Simulation summary

Pt2InSb in P21/m by PBE => mean distance from the Pt site to its 7 nearest neighbours 2.812 Å
Fe2CoPtB4 in Pm by PBEsol => mean distance from the Pt site to its 7 nearest neighbours 2.263 Å